First-principles data

With HSE06 ΔSCF on r²SCAN+rVV10 geometries, we obtain for a C atom (in C4H13HfN2O; bonded to 3 H and N; C-N 1.45 Å) of the adsorbed product of the step O-Hf(C5H5)(NMe2)2* + H2O → O-Hf(NMe2)2(OH)* + CpH (earlier: HfCp(NMe2)3 binds at O-H and loses NMe2 as HNMe2) on α-cristobalite SiO2(101) with 4.9 single silanols per nm² (coverage 0.61 per nm²) (remark: not checked against measurements; the product may have lower forms) a BE(C 1s) − BE(C 1s of C bound to 3 H and one N in gas-phase HfCp(NMe2)3) of 0.77 eV.